amorphous InGaZnO4 quenched at 270 K/ps, Zn atom (neighbours O at 1.91, 1.99 and 2.03 Å; H at 1.69 Å; nearest metal In at 3.05 Å; 1.69 Å from the defect) at an O vacancy holding two H (charge +2; as one H on metal and a hydroxyl; the missing O was bonded to 1 In, 1 Ga and 2 Zn; nearest metals Ga at 1.8 Å, Zn at 2.1 Å, In at 2.3 Å, Zn at 2.5 Å and Zn at 3.3 Å) / LAK on r2SCAN geometries (remark: such values missed their lab check; a learned potential made the glass) / C_Q(⁶⁷Zn): -20.4 MHz / asymmetry parameter of the nuclear quadrupole interaction: 0.61
α-quartz SiO2(0001) with a geminal silanol density of 9.7 nm⁻², etch step (*O)SiF3 + COF2(g) → *OCOF + SiF4(g) (COF2 breaking the last Si-O back bond; once the site has reacted with 1 HF), A_cell = 1.44 nm² / r2SCAN+rVV10 / vibrational zero-point correction to ΔE‡ with respect to the pre-reaction adsorption complex: 0.00 eV / change in zero-point energy from the separated reactants to the transition state: 0.03 eV / ZPE correction to the reactant adsorption energy: 0.03 eV / ΔE_ZPE (separated reactants → separated products): 0.01 eV